DFT results

* AgNiF4 (Cmmm, orthorhombic): r2SCAN+U ħω_p 1.21 eV, root-mean-square Fermi velocity 2.06 ×10⁵ m/s, ρ0 × λ 71.4 ×10⁻¹⁶ Ω m², minimum unscreened plasma frequency 1.05 eV, ωp,max 1.47 eV, ρλ product along the best axis 49.5 ×10⁻¹⁶ Ω m²
* Ti4Ga5Al (P4/m, tetragonal): r²SCAN partial DOS of Ti 3d states at EF per eV and Ti atom 0.99, partial DOS of Ga 4s states at EF per eV and Ga atom 0.020, partial DOS of Ga 4p states at EF per eV and Ga atom 0.15, partial DOS of Al 3p states at EF per eV and Al atom 0.15
* C11H12O3 (C2, monoclinic): r2SCAN+rVV10 electron effective mass along the b axis 3.2 m_0, electron effective mass along a direction 20° from the reciprocal axis c* 22 m_0, me* at 8° from [10−1] 39 m_0
* Ba2HIO6 (Cm): r2SCAN shifted to the HSE06 gap static refractive index n(0) 1.82, optical permittivity ε_opt 3.31, index of refraction n for 589 nm light 1.85, birefringence in the long-wavelength limit 0.030, birefringence (λ = 589 nm) 0.032, Abbe no. 46
* Ac2CuAlO6 (P4/mmm, tetragonal): r²SCAN highest spin moment in any atom-centred sphere 0.78 μB
* BaAc2Tl3 (P4/mmm): r²SCAN imaginary dielectric function ε2 (interband only) at 3 eV 6.3, imaginary dielectric function ε2 (interband only) at 5 eV 4.0
* C8H8HgN4S2 (Fdd2): r2SCAN + spin-orbit coupling spin splitting ΔEVB 0.00 meV, spin splitting of the conduction band 0.00 meV
* Ba2RhGa2 (C2/m): r²SCAN 450 nm reflectance 51 %, 550 nm reflectance 51 %, 633 nm reflectance 55 %, 650 nm reflectance 55 %